r2SCAN meta-GGA gives rhombohedral LuWN3 (R3c, no. 161) (remark: doubtful) a hole mass (harmonic mean over directions) of 0.965 m_e. SevenNet-l3i5 (machine-learned potential) predicts that Pb5STe4 (C2/m) has a formation energy of -0.43 eV per atom.